Calculated properties

| Crystal | Symmetry | Method | n(589 nm) at 9° from the a axis | Index of refraction at 589 nm almost perpendicular to the ab-plane | Refractive index n<sub>b</sub> at 589 nm |
|---|---|---|---|---|---|
| monoclinic Ba<sub>2</sub>PbSe<sub>4</sub>Sr | P2/m | r2SCAN+rVV10 shifted to the HSE06 gap | 2.65 | 2.67 | 2.70 |